Calculated properties

Formula & Case & Theory & Remark & O K-edge XANES onset shift (same atom, with defect minus without) [eV] & O K-edge NEXAFS centroid shift referenced to the same atom without the defect [eV] \\
\hline
amorphous In-Ga-Zn-O (In:Ga:Zn = 3:2:1) & O atom (neighbours In at 2.16 Å (which has 5 O), In at 2.17 Å (6 O), In at 2.28 Å (4 O), In at 2.59 Å (5 O); 3.4 Å from the defect) at an O vacancy (charge 0; the missing O was bonded to 2 In and 2 Ga; nearest metals In at 2.1 Å, In at 2.1 Å, Ga at 2.1 Å, Ga at 2.4 Å and In at 3.5 Å) & r2SCAN with half a core hole & such values missed their lab check; a learned potential made the glass & -0.86 & -0.09 \\
amorphous In-Ga-Zn oxide (In:Ga:Zn = 1:4:1) & O atom (neighbours Ga at 1.84 Å (which has 4 O), Ga at 1.87 Å (4 O), Ga at 1.88 Å (4 O); 2.55 Å from the defect) at an O vacancy (charge 0; the missing O was bonded to 3 Ga; nearest metals Ga at 1.4 Å, Ga at 1.7 Å, Ga at 2.4 Å, Ga at 3.5 Å and In at 3.6 Å) & r2SCAN with a full core hole & such values missed their lab check; a learned potential made the glass & -0.41 & -0.35 \\
amorphous InGaZnO4 (cooled at 270 K/ps) & O atom (neighbours Ga at 1.80 Å (which has 4 O), Ga at 1.91 Å (5 O), In at 2.18 Å (5 O); 1.93 Å from the defect) at an O vacancy (charge +2; the missing O was bonded to 1 In, 2 Ga and 1 Zn; nearest metals Ga at 2.1 Å, In at 2.2 Å, Ga at 2.3 Å, Zn at 2.4 Å and Ga at 3.6 Å) & r2SCAN with a full core hole & such values missed their lab check; a learned potential made the glass & 0.10 & -0.90 \\
Ga-Zn-O in the amorphous phase (Ga:Zn at. ratio 1:1) & O atom (neighbours Ga at 1.87 Å (which has 4 O), Ga at 1.93 Å (3 O), Zn at 2.10 Å (4 O); 2.94 Å from the defect) at an O vacancy (charge 0; the missing O was bonded to 2 Ga and 1 Zn; nearest metals Ga at 1.2 Å, Ga at 1.6 Å, Zn at 2.1 Å, Zn at 2.8 Å and Ga at 3.2 Å) & LAK with a full core hole on r2SCAN geometries & such values missed their lab check; a learned potential made the glass & -0.47 & 0.13 \\
amorphous In-Ga-Zn-O (In:Ga:Zn = 3:1:1) & O atom (neighbours Zn at 1.99 Å (which has 4 O), In at 2.15 Å (5 O), In at 2.15 Å (5 O), In at 2.17 Å (6 O); 2.56 Å from the defect) at an O vacancy (charge 0; the missing O was bonded to 4 In; nearest metals In at 1.8 Å, In at 2.1 Å, In at 2.4 Å, In at 2.6 Å and In at 3.8 Å) & LAK with a full core hole on r2SCAN geometries & such values missed their lab check; a learned potential made the glass & -0.61 & -0.17 \\